Calculated properties

formula & space group & functional & result & measured \\
\hline
ordered ScTe$_{0.5}$S$_{0.5}$ & R3m & r²SCAN & density 4.91 g/cm³; energy above competing phases 41 meV/atom; cohesive energy 5.04 eV/atom; states at Fermi level 0.12 per eV per atom & - \\
MoSiO$_{4}$ & Cc & r²SCAN+U & density 4.94 g/cm³; energy above competing phases 179 meV/atom & - \\
Lu$_{2}$ZnS$_{4}$ & P$\bar{3}$m1 & r²SCAN+rVV10 & density 5.81 g/cm³; energy above competing phases 26 meV/atom; cohesive energy 5.23 eV/atom & - \\
YRuSi$_{3}$ & I4mm & r²SCAN & density 5.37 g/cm³; energy above competing phases 37 meV/atom; cohesive energy 5.58 eV/atom; states at Fermi level 0.36 per eV per atom & - \\
MgPd$_{3}$O$_{7}$ & R$\bar{3}$ & r²SCAN+rVV10 & density 5.86 g/cm³; energy above competing phases 72 meV/atom; cohesive energy 4.11 eV/atom & - \\
magnesium tin nitride (MgSnN$_{2}$) & R$\bar{3}$m & r²SCAN & density 6.35 g/cm³; energy above competing phases 68 meV/atom; cohesive energy 4.06 eV/atom & - \\
LiY$_{4}$Mg$_{3}$ & Pmmm & r²SCAN+rVV10 & density 3.32 g/cm³; energy above competing phases 38 meV/atom; cohesive energy 3.11 eV/atom; states at Fermi level 1.27 per eV per atom & - \\
AgHg2GaS4 & I-42m & r²SCAN & density 6.19 g/cm³; energy above competing phases 18 meV/atom; cohesive energy 2.73 eV/atom & - \\
molybdic anhydride (MoO$_{3}$) & Pmc2$_{1}$ & r²SCAN+U & density 4.39 g/cm³; energy above competing phases 15 meV/atom & MoO3 (Pnma): density = 4.696 g/cm³ (299 K) \\
Cs$_{4}$HfSe$_{4}$ & P$\bar{4}$3n & r²SCAN+rVV10 & density 4.50 g/cm³; energy above competing phases -34 meV/atom; cohesive energy 3.85 eV/atom & - \\
Mg2Al3Si5 & P4/mmm & r²SCAN & density 2.85 g/cm³; energy above competing phases 324 meV/atom; cohesive energy 3.49 eV/atom; states at Fermi level 0.39 per eV per atom & - \\
strontium carbodiimide (SrCN$_{2}$) & Pnnm & r²SCAN & density 3.12 g/cm³; energy above competing phases -416 meV/atom; cohesive energy 5.72 eV/atom & - \\
γ-Bi$_{2}$MoO$_{6}$ & - & r²SCAN & density 8.07 g/cm³; energy above competing phases -18 meV/atom; cohesive energy 4.77 eV/atom & density = 8.29 g/cm³ (koechlinite, calculated from X-ray cell) \\
CeTa$_{3}$S$_{6}$ & P6$_{3}$22 & r²SCAN & density 6.89 g/cm³; energy above competing phases -61 meV/atom; cohesive energy 6.13 eV/atom & - \\
TaW$_{5}$ & Cmmm & r²SCAN & density 18.81 g/cm³; energy above competing phases -6 meV/atom; cohesive energy 8.04 eV/atom; states at Fermi level 0.34 per eV per atom & - \\
Al$_{2}$Ti$_{5}$N$_{3}$ & R$\bar{3}$m & r²SCAN & density 4.51 g/cm³; energy above competing phases 9 meV/atom; cohesive energy 5.92 eV/atom; states at Fermi level 0.53 per eV per atom & - \\
Cu$_{3}$AsSe$_{3}$S & Cm & r²SCAN & density 5.41 g/cm³; energy above competing phases 13 meV/atom; cohesive energy 3.35 eV/atom; states at Fermi level 0.20 per eV per atom & - \\
ε-niobium(III) nitride & P6$_{3}$/mmc & r²SCAN & density 8.29 g/cm³; energy above competing phases 181 meV/atom; cohesive energy 6.75 eV/atom; states at Fermi level 0.44 per eV per atom & NbN (phase not stated): density = 8.4 g/cm³ (298 K), cohesive energy = 347 kcal/mol \\
Li$_{2}$ZnNi$_{2}$TiO$_{6}$ & C2/m & r²SCAN & density 5.28 g/cm³; energy above competing phases 46 meV/atom; cohesive energy 5.02 eV/atom & - \\
BaLaScZrO$_{6}$ & Pmc2$_{1}$ & r²SCAN & density 6.00 g/cm³; energy above competing phases 29 meV/atom; cohesive energy 6.96 eV/atom & - \\
NaPd$_{3}$Tl$_{5}$ & P6/mmm & r²SCAN & density 10.37 g/cm³; energy above competing phases 39 meV/atom; cohesive energy 2.81 eV/atom; states at Fermi level 0.43 per eV per atom & - \\
TiAlSi & Cmcm & r²SCAN & density 3.82 g/cm³; energy above competing phases 56 meV/atom; states at Fermi level 0.37 per eV per atom & - \\
MgAl2 & P63/mmc & r²SCAN & density 2.37 g/cm³; energy above competing phases -2 meV/atom; cohesive energy 2.98 eV/atom; states at Fermi level 0.37 per eV per atom & - \\
NbIn$_{4}$ & Im$\bar{3}$m & r²SCAN & density 6.60 g/cm³; energy above competing phases 85 meV/atom; cohesive energy 3.22 eV/atom; states at Fermi level 0.36 per eV per atom & - \\
BaCaV2O7 & Pnma & r²SCAN+rVV10 & density 4.00 g/cm³; energy above competing phases 3 meV/atom; cohesive energy 6.18 eV/atom & - \\
LiSiC$_{2}$ & I4$_{1}$/amd & r²SCAN & density 1.52 g/cm³; energy above competing phases 731 meV/atom; cohesive energy 4.83 eV/atom & - \\
Cd$_{2}$Te$_{3}$I$_{2}$Br$_{2}$ & P$\bar{3}$m1 & r²SCAN+rVV10 & density 5.67 g/cm³; energy above competing phases 46 meV/atom; cohesive energy 2.32 eV/atom & - \\
Sr$_{2}$NiH$_{4}$ & Pnma & r²SCAN & density 4.23 g/cm³; energy above competing phases 3 meV/atom; cohesive energy 3.08 eV/atom & - \\
Ag$_{2}$GaBSe$_{4}$ & I$\bar{4}$ & r²SCAN & density 5.79 g/cm³; energy above competing phases 29 meV/atom; cohesive energy 3.44 eV/atom & - \\
K$_{2}$Li$_{2}$Ba$_{4}$Ag$_{4}$Po$_{3}$Te$_{9}$ & Pmm2 & GGA-PBEsol & density 6.49 g/cm³; states at Fermi level 0.10 per eV per atom & - \\
Tl2PbCr2O8 & R-3m & r²SCAN+rVV10 & density 7.00 g/cm³; energy above competing phases -8 meV/atom; cohesive energy 4.59 eV/atom & - \\
MoAlSi & P3$_{1}$12 & GGA-PBEsol & density 5.95 g/cm³; energy above competing phases 12 meV/atom; states at Fermi level 0.57 per eV per atom & - \\